{"formula": "monoclinic ZrO2", "sg": "P21/c", "case": "Sn on Zr's site, net spin 0 μB at charge 0 and 1 μB at charge -1", "xc": "HISS", "remark": "one charge is never the lowest (negative U); such values missed their lab check", "relaxation energy (charge 0, from the geometry of charge -1) [eV]": 1.52, "Huang Rhys factor (charge 0, from the geometry of charge -1)": 27, "effective phonon energy (charge 0, along the 0/-1 configuration coordinate) [meV]": 53, "effective phonon energy (charge -1, along the 0/-1 configuration coordinate) [meV]": 41}
{"formula": "gaseous LaCp3", "case": "name: tris(cyclopentadienyl)lanthanum", "xc": "G0W0@ωB97X-D3(BJ)//ωB97X-D3(BJ)", "remark": "not checked against measurements", "binding energy of occupied level 7 (counted from the highest, with levels of like energy grouped) [eV]": 13.4, "binding energy of occupied level 8 (counted from the highest, with levels of like energy grouped) [eV]": 17.1, "binding energy of occupied level 9 (counted from the highest, with levels of like energy grouped) [eV]": 17.7, "binding energy of occupied level 10 (counted from the highest, with levels of like energy grouped) [eV]": 22.0, "binding energy of occupied level 11 (counted from the highest, with levels of like energy grouped) [eV]": 24.1, "binding energy of occupied level 12 (counted from the highest, with levels of like energy grouped) [eV]": 25.0}
{"formula": "GaN", "case": "Ga self-interstitial next to a B dopant on a Ga site, charge 0, spin 1/2, about Cs symmetry, nucleus: N with 4 Ga at 1.92 to 1.96 Å, 3.92 Å from the atom with the most spin, mean of 2 alike", "xc": "PBEsol on HSE06 geometries", "isotropic ¹⁴N hyperfine coupling a [MHz]": 10.7, "axial ¹⁴N hyperfine coupling b (A∥ = a + 2b) [MHz]": 1.71, "quadrupole coupling eQVzz/h of ¹⁴N [MHz]": -0.51, "net spin on the atom (in its Voronoi cell) [electrons]": 0.035}
{"formula": "monoclinic HfO2", "sg": "P21/c", "case": "Mg on Hf's site next to interstitial H, net spin 0 μB at charge +1 and 1 μB at charge 0", "xc": "HISS", "remark": "one charge is never the lowest (negative U); one vibration describes it poorly; such values missed their lab check", "effective phonon energy (charge +1, along the +1/0 configuration coordinate) [meV]": 83, "effective phonon energy (charge 0, along the +1/0 configuration coordinate) [meV]": 29}
{"formula": "clean Ni(111)", "case": "ordered monolayer of the alcohol C10H5F17O (R-OH → RO* + ½ H2, R = 1H,1H,2H,2H-perfluorodecyl), coverage 3.21 molecules nm⁻², 1 per surface cell", "xc": "rev-vdW-DF2", "remark": "this kind of calculation missed its lab check; such tilts were far too large", "tilt of the tails from the surface normal [degrees]": 44}
{"formula": "BCl₃ on F-terminated Si(111), all top-layer Si dangling bonds capped by F", "case": "coverage 0.87 × 10¹⁴ cm⁻², molecular state", "xc": "rev-vdW-DF2//r2SCAN+rVV10", "remark": "not checked against measurements; an idealized termination; at best metastable, as a reacted form is lower in r2SCAN+rVV10", "adsorption energy (negative if bound) [eV]": -0.22}
{"formula": "interstitial O near the interface of amorphous ZrO2 on amorphous Al2O3", "case": "2.6 Å into the amorphous Al2O3 from interface 2, bonded to 2 Al + 1 O at charge +2, bonded to 3 Al at charge -2", "xc": "DFT-r2SCAN", "remark": "one site in one model; the defect moves or rebonds away from this site; not converged with the cell's size; its depth differs with its charge; the same calculation in HSE06 missed its lab check", "transition level above valence band of amorphous ZrO2 (0/-2) [eV]": 1.14}
{"formula": "a-In-Zn-O (cation ratio In:Zn = 2:1)", "case": "In atom (bonded to 4 O; 3.10 Å from the defect) at interstitial H (charge -1; as H on metal; nearest metals Zn at 1.7 Å, In at 2.0 Å, Zn at 2.5 Å, In at 3.1 Å and In at 3.3 Å)", "xc": "DFT-r2SCAN", "remark": "not checked against measurements; a learned potential made the glass; usually not the lowest form at this charge; includes a lasting rearrangement of the glass; without the cell's charged background, about 0.2 eV higher per unit of positive charge; with the core hole its sign may differ", "initial-state In 1s binding-energy shift (relative to its element's mean in the defect-free film) [eV]": 0.36, "initial-state In 1s binding-energy shift (relative to the same atom without the defect) [eV]": 0.02}